Computed values

## ordered Zr0.5Ti0.5Te2 (P2/m), Mg_{Ti} defect, 1/4 substitution
r2SCAN+rVV10 results
density of states within about 0.4 eV of the Fermi level: 0.302 states/eV per atom

## LaNi4B (P-31m), P_{B} defect, 1/6 substitution
BEEF-vdW results
density of states within about 0.4 eV of the Fermi level: 0.617 states/eV per atom